Computed values

Q: What does rev-vdW-DF2 give for a sheet of SnZnTe2 in R3m (2 layers)?
A: The hole mass (harmonic mean over directions) is 0.173 m_e.

Task: estimate the TPSS result for SrMgC2O6 in Pmc2_1.
Answer: hole mass (harmonic mean over directions) 2.397 m_e

Q: What does GLLB-SC give for Zn3CdS3Se in Cm?
A: The hole mass (harmonic mean over directions) is 0.422 m_e.

Q: What does GGA-PBEsol give for ordered LiZnSb0.75P0.25 in P-43m?
A: The hole mass (harmonic mean over directions) is 0.111 m_e, the shear modulus (Hill average) is 33.42 GPa, the Young's modulus (Hill average) is 82.33 GPa, the highest zone-centre vibration of the computed cell is 346.8 cm⁻¹, the energy of mixing from LiZnP and LiZnSb in the F-43m structure is 26.12 meV/atom and the Poisson's ratio (Hill average) is 0.232.

Task: estimate the r²SCAN result for ordered ZnSn0.5Si0.25Ge0.25N2 in P1.
Answer: hole mass (harmonic mean over directions) 0.520 m_e

Task: estimate the r²SCAN result for BiSbV2O8 in P422.
Answer: hole mass (harmonic mean over directions) 0.353 m_e and highest zone-centre vibration of the computed cell 784.9 cm⁻¹

Q: What does GGA-PBE give for a sheet of CdGeBr4Cl2 (remark: doubtful)?
A: The hole mass (harmonic mean over directions) is 2.104 m_e.

Q: What does PBE+D4 give for Cd3ZnSe2Te2 in Cmm2?
A: The hole mass (harmonic mean over directions) is 0.146 m_e.